We ran r²SCAN+rVV10 on monoclinic IrAgCu3 (space group Cm, monoclinic) (+3.6% equibiaxial strain in (001)) and found that its N(E) within ~0.2 eV of EF is 0.576 states/eV per atom.
When TiVC2 (space group P63/mmc) is calculated with BLYP, the N(E) within ~0.2 eV of EF is 0.722 states/eV per atom.
When rhombohedral Pb3ZnSTe3 (space group R3m, rhombohedral) (same cell size and shape as Hg3ZnSTe3) is calculated with mBEEF, the N(E) within ~0.2 eV of EF is 0.134 states/eV per atom.
We ran GGA-PBEsol on orthorhombic Y2RhAuAl4 (space group Amm2, orthorhombic) and found that its N(E) within ~0.2 eV of EF is 0.454 states/eV per atom, its G_Hill is 54.40 GPa, its Young's modulus E in the Hill approximation is 138.4 GPa, its Poisson's ratio (Hill) is 0.272, its speed of sound (longitudinal, polycrystalline) is 5.177 km/s and its speed of sound (shear waves, polycrystal) is 2.897 km/s.
When rhombohedral In4BP5 (space group R3m, rhombohedral) is calculated with LDA, the N(E) within ~0.2 eV of EF is 0.034 states/eV per atom.
When tetragonal AgY2 (space group P4/mmm, tetragonal) is calculated with r²SCAN, the N(E) within ~0.2 eV of EF is 1.034 states/eV per atom, the isotropically averaged Drude plasma energy is 3.559 eV, the Drude ħω_p (ab-plane component) is 4.097 eV, the c-axis Drude plasma frequency is 2.105 eV, the direction-averaged ρλ is 14.69 10⁻¹⁶ Ω m² and the basal-plane ρλ is 11.23 10⁻¹⁶ Ω m².
We ran HSE06+D3(BJ) on hexagonal VSe2 (space group P6_3mc, hexagonal) (same cell size and shape as VS2) and found that its N(E) within ~0.2 eV of EF is 0.545 states/eV per atom.
We ran GGA-PBEsol on orthorhombic ZrZnSb2 (space group Amm2, orthorhombic) (same cell size and shape as ZrAlSb2) and found that its N(E) within ~0.2 eV of EF is 0.638 states/eV per atom, its isotropically averaged Drude plasma energy is 4.947 eV and its direction-averaged ρλ is 12.83 10⁻¹⁶ Ω m².